First-principles data

As dangling bond (backed by one Al, one Ga and one In) near the interface of Al₂O₃ on As-terminated In₀.₅Ga₀.₅As(001), 1.0 Å into the In0.5Ga0.5As from interface 2, the lower As-terminated (001) face of In0.5Ga0.5As against Al2O3, total charge +1, reaction: As-H + H on an anion → bare As + H2
functional: HISS + transition-state theory with a kT/h prefactor
remark: one path at one site in one model; the bonds that change differ from those named; an end point may not be fully relaxed; more than one step, with one saddle converged; a lower spin state wasn't relaxed; not checked against measurements
log10 of the backward rate constant in s⁻¹, including ZPE correction, at 125 °C: 4.2
log10 of the backward rate constant in s⁻¹, including ZPE correction, at 400 °C: 8.0

amorphous Al₂O₃ layer between Ru(0001) electrodes, interface number 1
functional: r²SCAN
remark: one small model of the interface; the same calculation in HSE06 failed its lab check
n-type Schottky barrier height (metal Fermi level to oxide CBM): 2.06 eV

adsorbate-free Ge(001)-(2×1), reaction C2H4(g) → C2H4* (addition to dangling bonds; one C atom bonds to each site) at neighbouring atoms of two dimers in one row (bare Ge and bare Ge), cell cross-section 2.56 nm² parallel to the surface
functional: RPBE//r²SCAN+rVV10
remark: not checked against measurements
adsorption energy before reaction (negative if bound): -0.06 eV
product energy referenced to the separated reactants: -0.38 eV

Ru(0001), with a full layer of H in fcc hollows, surface Ru atom (bonded to 2 H and 9 Ru; level with the adsorbate-free surface's top heavy atom) beside intact adsorbed Zr(NMe2)4, coverage 0.99 per nm²
functional: r²SCAN on r²SCAN+rVV10 geometries
remark: partly dissociated, with a bond stretched by over 18%; a bond of the surface opens
Bader atomic charge q(Ru) in the electronic ground state: 0.08 e
QTAIM charge of Ru in the presence of the core hole, including the hole's charge: -0.22 e

α-quartz SiO2 in P3221, Ga on Si's site, net spin 1 μB at charge 0 and 0 μB at charge -1
functional: HISS
remark: such values missed their lab check
Franck–Condon relaxation energy in charge state 0 after a vertical transition from charge state -1: 1.42 eV
Huang–Rhys factor in charge state 0, starting from the geometry of charge state -1: 35
energy of the effective phonon mode at charge 0, 1D configuration coordinate for the 0/-1 transition: 34 meV
Franck–Condon relaxation energy in charge state -1 after a vertical transition from charge state 0: 1.84 eV
Huang–Rhys factor in charge state -1, starting from the geometry of charge state 0: 36
energy of the effective phonon mode at charge -1, 1D configuration coordinate for the 0/-1 transition: 45 meV

the reaction TiBr4* → TiBr3* + Br* on Si-terminated C54-TiSi2(111) precovered with 10.3 Cl per nm², 1.36 nm² cell
functional: rev-vdW-DF2
remark: this method missed its lab check on clean surfaces' barriers; the surface itself rearranges; the layer rearranges into a lower form than its reference; it may split as it lands; the layer has a lower arrangement that the search missed; the saddle has no imaginary mode on a rigid slab; counts from the reactant's rearranged layer; the top may be too high, as its layer is in a higher form than the reactant's; may include a further rebuilding of the surface
energy barrier for the surface reaction from the adsorbed initial state: 0.98 eV

R-stacked bilayer MoS₂ sliding from the AbA BcB to the AbA CaC configuration, compressed along the stacking direction at 0.5 GPa, stacking written bottom first, anions in caps
functional: r²SCAN+rVV10
remark: not checked against measurements
formation energy of a shear domain wall within the FK model: 1.001 eV/nm
tensile domain wall energy γDW from the Frenkel-Kontorova model: 1.633 eV/nm
tensile domain wall width (Frenkel-Kontorova model): 6.17 nm

the gas-phase reaction ZrCl4(PMe3) → ZrCl4 + PMe3
functional: a collision-limit estimate on ωB97M-V//PBE0-D3(BJ)
remark: not checked against measurements
log10 of an upper bound on the high-pressure rate constant in s⁻¹ at 200 °C: 7.4
log10 of an upper bound on the high-pressure rate constant in s⁻¹ at 300 °C: 9.3
log10 of an upper bound on the high-pressure rate constant in s⁻¹ at 400 °C: 10.6

zinc-blende InP in F-43m, Ga_P, total magnetic moment 2 μB for q = 0 and 1 μB for q = -1
functional: DD-r²SCAN + one-dimensional multiphonon theory with HSE06 coupling
remark: the spin is unsure; the carrier changes its orbital on the way; from an extrapolated curve; other routes probably dominate; depends on where the coupling is taken; such values missed their lab check badly, and real capture can be far faster
direct multiphonon electron capture cross-section at 300 K, charge state 0: 8.2e-22 cm²

a 2-atom Mo cluster on monolayer WSe2, lowest form found, unreacted with the surface
functional: r²SCAN+rVV10
remark: this method missed its lab check; rests on an intact structure that is metastable against reacting with the surface
Eb/n relative to isolated adatoms (positive = attractive): 1.12 eV
ΔE for detaching one adatom to infinite separation on the surface: 2.23 eV
formation energy per atom with respect to bulk metal: 4.15 eV
binding energy per atom relative to free atoms (positive = bound): 1.84 eV

polar orthorhombic (Pca21) HfO2 with Sc on 12.5% of the cation sites and compensating vacancies on 3.12% of the O sites, (111) film at +2% biaxial strain, one quasi-random Hf28Sc4O62 cell, single domain, axis 1 the long one and 3 along the polarization as counted from fluorite
functional: r²SCAN
remark: not checked against measurements
substrate-clamped piezoelectric constant d33,f in the out-of-plane direction: 0.19 pm/V

gaseous Mo(allyl)⁻, quintet, anion of: (allyl)molybdenum
functional: r²SCAN-D4//ωB97X-D3(BJ)
remark: the triplet is spin-contaminated, so the true gap may differ much; a ground state's spin is unsure
ΔE(quintet → triplet) excluding zero-point energy: 0.15 eV